monoclinic sodium manganese chromium selenide Na2MnCr2Se6 (space group #12)
functional: DFT-r2SCAN
nearest neighbours (Mn–Se): 2.51 Å
nearest neighbours (Cr–Se): 2.54 Å
nearest neighbours (Na–Se): 2.96 Å

Na4ThSe4 (space group C2/m)
functional: r2SCAN+rVV10
nearest neighbours (Na–Se): 2.85 Å
nearest neighbours (Th–Se): 2.88 Å

tetragonal intermetallic TiVGa2 (space group #123)
functional: DFT-r2SCAN
nearest neighbours (V–Ga): 2.74 Å
nearest neighbours (Ti–Ti): 2.75 Å

triclinic C10H13BrO4S (space group #2)
functional: r2SCAN+rVV10
nearest neighbours (C–H): 1.08 Å
nearest neighbours (C–O): 1.21 Å
nearest neighbours (C–C): 1.33 Å
nearest neighbours (O–S): 1.44 Å
nearest neighbours (C–Br): 2.01 Å

tetragonal intermetallic RhIr2Zn5 (space group #139)
functional: DFT-r2SCAN
nearest neighbours (Ir–Zn): 2.60 Å
nearest neighbours (Rh–Zn): 2.60 Å
nearest neighbours (Zn–Zn): 2.60 Å

rhombohedral ordered Ga0.5Al0.5VO3 (space group #146)
functional: r2SCAN+U
nearest neighbours (Al–O): 1.86 Å
nearest neighbours (Ga–O): 1.91 Å
nearest neighbours (V–O): 1.99 Å

triclinic C17H11Cl3N2O3 (space group #2)
functional: r2SCAN+rVV10
nearest neighbours (H–O): 1.00 Å
nearest neighbours (C–H): 1.08 Å
nearest neighbours (C–O): 1.22 Å
nearest neighbours (C–N): 1.30 Å
nearest neighbours (C–C): 1.38 Å
nearest neighbours (C–Cl): 1.77 Å

monoclinic lithium thallium magnesium chloride LiTlMg2Cl6 (space group #15)
functional: r2SCAN+rVV10
nearest neighbours (Mg–Cl): 2.31 Å
nearest neighbours (Li–Cl): 2.32 Å
nearest neighbours (Tl–Cl): 3.10 Å